Simulation summary

rhombohedral Ba-Pt-Zn compound Ba2Pt2Zn (R-3m, #166) by r²SCAN → calculated band gap 0.00 eV
hexagonal Nb4B2SnSb (P-6m2, #187) by HISS → calculated band gap 0.00 eV